[DFT-r2SCAN] D022 Ga₃Nb: softest optical mode frequency at q = 0 (negative if unstable) = 86.08 cm-1
[PET-OMAD-S (machine-learned potential)] AlN₇Sc₄Y₂ (Imm2, #44): softest optical mode frequency at q = 0 (negative if unstable) = -215.2 cm-1